When L12 Ni<sub>3</sub>Fe (No. 221) (+1% uniaxial strain along [001], other dimensions held) is calculated with EAM (force field), the strain energy is 1.278 meV atom⁻¹ and the uniaxial stress (+ tensile, − compressive) is 3.865 GPa.

We ran DFT (PBE) on NiMn (No. 166) (remark: doubtful) and found that its spin polarisation of the electronic states near the Fermi level is -1.95 %.

We ran DFT (PBE) on TbCoB<sub>4</sub> (No. 55) and found that its volume is 9.5 Å3/atom.

We ran r²SCAN+rVV10 on ReSTe (No. 187) (at 6 GPa) and found that its density of states N(E) averaged over approximately E<sub>F</sub> ± 0.2 eV is 0.587 states/eV per atom, its spin polarisation of the electronic states near the Fermi level is 26.70 % and its maximum local spin moment is 0.723 Bohr magnetons.

When a sheet of As2Se3 is calculated with DFT (r2SCAN) (remark: doubtful: it relaxed to a cell whose proportions differ from the given one's by over 8%; without LO-TO splitting), the ω<sub>max</sub>(Γ) is 292 cm⁻¹.

We ran DFT-LDA on wurtzite GaP (P63mc) and found that its lowest optical phonon frequency at Γ (imaginary shown as negative) is 75.93 cm⁻¹.

When ZrNF (No. 216) is calculated with DFT (PBE), the computed smallest direct gap is 3.734 eV.

When Ru<sub>7</sub>Rh<sub>3</sub> (No. 156) (+3% biaxial strain in the (10-10) plane) is calculated with PET-MAD-S 1.6 (machine-learned potential), the volume is 14.1 Å3/atom.

We ran MACE-MPA-0 (machine-learned potential) on Ni<sub>2</sub>PI (No. 166) (remark: doubtful: it relaxed to a cell whose proportions differ from the given one's by over 8%) and found that its elastic stiffness coefficient c<sub>11</sub> is 113.6 GPa, its elastic stiffness coefficient c<sub>12</sub> is 66.91 GPa, its elastic stiffness coefficient c<sub>13</sub> is 31.48 GPa, its elastic stiffness coefficient c<sub>33</sub> is 40.98 GPa and its elastic stiffness coefficient c<sub>44</sub> is -10.68 GPa.

We ran SevenNet-0 (machine-learned potential) on TaHfCN (No. 160) and found that its volume is 11.6 Å3/atom.

When HgZn3Se2Te2 (Pmm2) (+1% biaxial strain in the (001) plane, other dimensions held) is calculated with HSE06@PBE, the computed energy gap is 1.04 eV.

We ran DFT-LDA on MoOS (No. 129) and found that its volume is 13.2 Å3/atom.

We ran DFT (PBEsol) on HfZrO4 (Pc) and found that its computed smallest direct gap is 3.814 eV.

When MnPtBi (No. 131) is calculated with DFT (r2SCAN), the density of states N(E) averaged over approximately E<sub>F</sub> ± 0.2 eV is 0.409 states/eV per atom, the spin polarisation of the electronic states near the Fermi level is -8.25 % and the maximum local spin moment is 4.325 Bohr magnetons.

We ran PET-MAD-S 1.6 (machine-learned potential) on ScAuGa (P63mc) and found that its elastic stiffness coefficient c<sub>44</sub> is 46.30 GPa, its ν<sub>VRH</sub> is 0.308, its longitudinal sound velocity v<sub>l</sub> (polycrystalline) is 3.944 km s⁻¹, its isotropic aggregate V<sub>S</sub> is 2.079 km s⁻¹ and its Debye temperature (elastic) is 261.8 K.

When La<sub>2</sub>Mn<sub>3</sub>Ge<sub>2</sub>Si<sub>4</sub> (No. 63) is calculated with DFT (PBE), the unit-cell parameter a is 5.687 angstrom, the lattice parameter b is 25.54 angstrom and the c-axis length is 5.676 angstrom.